Computed values

WSi2, step along [001] on the (110) surface, C11b structure, unreconstructed, one layer high, from the vicinal (210) surface with terraces 6.8 Å wide, mean over the W atoms with 8 neighbours within 3.13 Å by PBEsol -> displacement Δz from the ideal bulk site along the outward normal of the vicinal surface -0.11 Å, mean bond strain with respect to the bulk crystal -1.4 %, occupied d-band center relative to the Fermi level -2.41 eV
N adlayer on the Si-terminated NbSi2(10-12) surface, simulation cell of 1.53 nm² in the surface plane by RPBE//rev-vdW-DF2 (remark: not checked against measurements; the surface itself rearranges) -> E_form per adsorbate (mean, 2.0 nm⁻², N2(g) reference) -0.73 eV, E_form per adsorbate (mean, 3.9 nm⁻², N2(g) reference) -0.63 eV, E_form per adsorbate (mean, 5.9 nm⁻², N2(g) reference) -0.53 eV, E_form per adsorbate (mean, 11.7 nm⁻², N2(g) reference) -0.33 eV
gas-phase dissociative ionization e⁻ + AlMe3(OMe2) → AlMe2(OMe2)⁺ + CH3 + 2 e⁻ by ωB97M-V//ωB97X-D3(BJ) (remark: not checked against measurements) -> thermochemical reaction threshold ΔE(0 K) 8.33 eV
NiSi2 (Fm-3m), C on Si's site by RPBE (remark: not checked against measurements) -> relaxation volume -8.1 Å³, slope of the defect formation energy versus biaxial strain in the (001) plane (tensile positive) 41 meV/%, strain coefficient of the formation energy for uniaxial stress along [100], tension positive 12 meV/%
the gas-phase dissociative ionization e⁻ + BMe2(SMe) → BMe(SMe) + CH3⁺ + 2 e⁻ by r2SCAN-D4//ωB97X-D3(BJ) (remark: not checked against measurements) -> thermochemical reaction threshold ΔE(0 K) 14.11 eV
non-crystalline In–Ga–Zn oxide with [In]:[Ga]:[Zn] = 1:1:4, O atom (neighbours Ga at 1.87 Å (which has 4 O), Zn at 1.95 Å (4 O), Zn at 2.03 Å (5 O), Zn at 2.20 Å (5 O); 3.74 Å from the defect) at an O vacancy (charge +2; the missing O was bonded to 1 In, 1 Ga and 1 Zn; nearest metals Ga at 1.9 Å, In at 2.1 Å, Zn at 2.3 Å, Zn at 3.2 Å and Zn at 3.3 Å) by r2SCAN with a full core hole (remark: such values missed their lab check; a learned potential made the glass; includes a lasting rearrangement of the glass) -> E_onset(with defect) − E_onset(without defect) for the same atom's O K-edge absorption 0.48 eV, shift in the center of gravity of the O K-edge absorption relative to the same atom without the defect -0.26 eV
the aqueous oxidation of the Si-Si bond of Si(SiH3)2(OH)-SiH3 (a cluster model of silicon) by H2SO5, 3 further explicit waters, etchant at 1 mol/L, its parts already together, multistep oxidation by r2SCAN-D4/SMD//B3LYP-D4 (remark: this method missed its lab check) -> Gibbs free energy of the reactant complex relative to the separated reactants at 25 °C 12.8 kJ mol⁻¹, relative Gibbs energy of TS1 (Si-O bond forming and H transfer, 25 °C, separated reactants taken as zero) 70.0 kJ mol⁻¹, ΔG_IM relative to the sum of the isolated reactants (adduct intermediate, T = 25 °C) 65.9 kJ mol⁻¹, second transition-state free energy at 25 °C for silicon–oxygen bond formation with hydrogen transfer and cleavage of the Si–Si and O–O bonds, referenced to infinitely separated reactants 69.4 kJ mol⁻¹, G_rel of the product complex (25 °C, reference: infinitely separated reactants) -491.6 kJ mol⁻¹
scandium and niobium co-doped Hf0.5Zr0.5O2, antipolar orthorhombic phase (Pbca), at 12.5% and 12.5% of cation sites, respectively, fully relaxed, single Hf12Zr12Sc4Nb4O64 SQS by LDA (remark: not checked against measurements) -> shortest cell edge in the pseudocubic setting 4.936 Å, length of the middle pseudocubic axis 4.994 Å, max(a_pc, b_pc, c_pc) 5.167 Å
the gas-phase dissociative electron attachment e⁻ + ClF5 → ClF4⁻ + F by r2SCAN-D4//ωB97X-D3(BJ) (remark: not checked against measurements) -> thermochemical reaction threshold ΔE(0 K) -3.38 eV
Mo(110) (clean surface), reaction BuPO3H2 → O2P(OH)Bu* + H* (by O-H scission; BuPO3H2 = butylphosphonic acid), lateral cell area: 1.12 nm² by optB88-vdW//r2SCAN+rVV10 (remark: not checked against measurements) -> reaction energy with the products still adsorbed and the surface annealed, referenced to the separated reactants -3.57 eV
wurtzite AlN with Ca on 16.7% of the cation sites and Zr on 16.7% of the cation sites, (0001) film at -2% biaxial strain, one quasi-random Al32Ca8Zr8N48 cell, single domain by r2SCAN (remark: not checked against measurements) -> piezoelectric coefficient e33 1.27 C/m², piezoelectric coefficient e31 -0.86 C/m², piezoelectric coefficient e15 -0.49 C/m², effective thin-film piezoelectric coefficient e31,f -1.45 C/m²
the reaction Rh(PF3)4* → Rh(PF3)3* + PF3* on Si-terminated MnP-type RhSi(011) (axes b < a < c) by r2SCAN+rVV10//rev-vdW-DF2 (remark: this method puts whole depositions too far uphill) -> reaction energy with each species adsorbed separately -1.82 eV